[r²SCAN+rVV10] hydroxylated monoclinic HfO2 (-111) facet with 2.3 terminal OH and 2.3 μ-OH groups per nm², surface O atom (bonded to 2 Hf, and to C of the adsorbate; 0.9 Å below the adsorbate-free surface's top heavy atom) beside intact adsorbed CH2, adsorption density 0.76 nm⁻² (remark: at best metastable, as a reacted form is lower; a bond of the surface opens): d_min(O–Hf) = 2.13 Å, distance from O to its farthest bonded Hf neighbor = 2.20 Å, length of the O-C bond to the adsorbed species = 1.48 Å